Simulation summary

| formula | system | functional | remark | Al 2p3/2 CLS relative to the substrate component [eV] |
|---|---|---|---|---|
| OH-terminated amorphous Al2O3 (7.2 OH nm⁻²) | Al atom (bonded to 3 C, and to O of the surface) of intact adsorbed AlMe3, surface coverage 0.90 nm⁻² | PBEsol ΔSCF on r²SCAN+rVV10 geometries | its lab check passed, but had no case like this; one small patch, and a learned potential made the glass; the surface is metastable, as it has a lower form; at best metastable, as a reacted form is lower; a bond of the surface opens | -2.03 |